Simulation summary

RbNa5H6 (P-62m) was studied in DFT-LDA (remark: doubtful: the cell and its end members may not have kept one structure), where its ΔH_mix relative to NaH (P63/mmc) and RbH (P63/mmc) equals 37 meV per atom.